SrNiGe3 (I4mm) by DFT (r2SCAN) -> λe-ph 0.42, partial λ of the lowest three phonon branches relative to λ_tot 25 %, superconducting critical temperature Tc 0.40 K, superconducting Tc from anisotropic theory 0.45 K, McMillan Tc 0.45 K, Tc^AD 0.46 K
CaRh2Si2 (I4/mmm), holes by HSE06 + spin-orbit coupling -> Seebeck coefficient α for a doping density of 1e+18/cm³ at 300 K 1 μV K⁻¹, Seebeck coefficient α for a doping density of 1e+19/cm³ at 300 K 1 μV K⁻¹, Seebeck coefficient α for a doping density of 1e+20/cm³ at 300 K 1 μV K⁻¹, Seebeck coefficient α for a doping density of 1e+21/cm³ at 300 K 0 μV K⁻¹